First-principles data

* Si(111) with every top Si atom bearing a single H, etch step (*Si)3SiH + MeOH(g) → (*Si)3Si(OCH3) + H2(g) (MeOH replacing H), 1.15 nm² supercell: HSE06-D3(BJ)//r²SCAN+rVV10 (remark: not checked against measurements) reactant adsorption energy before reaction (negative means binding) -0.19 eV, energy change of reaction, separated reactants to products after desorption -0.59 eV, reaction energy before product desorption, relative to the separated reactants -0.66 eV, energy to desorb the gaseous product 0.07 eV
* amorphous SiO2 surface with 1.4 free OH/nm², etch step (*O)2SiF2 + HF(g) → (*O)SiF3 + *OH (HF breaking the Si-O back bond, with a neighbouring group of the surface as the proton's relay; once the site has reacted with 1 HF), at the Si atom initially bonded to two F (1.58, 1.58 Å) and two O (1.59, 1.60 Å), 1.60 Å bond cleaved, 1.45 nm² surface cell: HSE06-D3(BJ)//r²SCAN+rVV10 with a ωB97M-V cluster correction (remark: not checked against measurements; one patch of a glass that a learned potential made; one site of one small amorphous model; the surface is metastable, as it has a lower form) E_ads of the reactant (negative if bound) -0.40 eV
* H-covered Si(001)-2×1, reaction SnH4(g) + H* → SnH3* + H2(g) (exchange with a surface group; the two bonds swap partners) at a surface Ge atom next to Ge, 2.36 nm² cell: HSE06-D3(BJ)//r²SCAN+rVV10 (remark: not checked against measurements) reactant adsorption energy (negative if bound) -0.36 eV, energy change on going from the separated reactants to the separated products -0.77 eV, reaction energy ΔE, separated reactants → adsorbed products (before desorption) -0.84 eV, desorption energy of the volatile product 0.06 eV